Calculated properties

formula	symmetry	method	result
In4O	P-3m1, trigonal	r2SCAN	cell volume per atom 22.3 Å³/atom
RbKPt	Pnma, orthorhombic	DD-RSH-CAM with spin-orbit coupling	calculated smallest vertical gap relative to the band gap E_g, both from DD-RSH-CAM 0.00 eV